compound  system  functional  Ag–O distance to the 6 nearest O neighbors [Å]  radial force constant kr between Ag and each of its 6 nearest O neighbours [eV/Å²]
periclase (magnesium oxide)  Ag replacing Mg, charge state -1  DFT (r2SCAN)  2.30  4.6